First-principles data

| compound | symmetry | system | method | remark | result |
|---|---|---|---|---|---|
| rhombohedral Ge₆SiC | R3m, No. 160 | uniaxially strained by -1% along [0001] | LDA | - | volume 18.7 Å³/atom |
| trigonal SrMg₅Bi₄ | P3̄m1, No. 164 | - | r²SCAN+rVV10 | - | mean electron mass 0.26 m_e |
| Mg2GeSiN4 | I-4 | - | optB88-vdW | doubtful | hole mass (harmonic mean over directions) 1.323 m_e |
| orthorhombic NbPt | Pmma, No. 51 | - | HSE | doubtful: it includes the strain energy of another functional's geometry | energy of formation -0.76 eV/atom |
| orthorhombic BaSrCa₂I₈ | Immm, No. 71 | - | GGA-PBEsol | - | mean electronic relative permittivity 3.629; long-wavelength refractive index (mean over directions) 1.905 |
| tetragonal Li₂SrTiO₄ | I4̄2m, No. 121 | - | PBEsol+D3(BJ) | - | mean electron mass 2.05 m_e |
| CsNdO2 | R-3m | - | PBE0-1/3 | - | net moment 0.75 μB/atom |
| monoclinic Pb₂ZnSe₃ | Cc, No. 9 | with the lattice vectors of Cd₂ZnSe₃ | SCAN | - | computed band gap 0.61 eV |